compound & symmetry & system & theory & computed band-gap energy [eV] \\
\hline
ScHfAu4 & C2/m & +3% shear strain between [001] and [010] & r2SCAN meta-GGA & 0.00 \\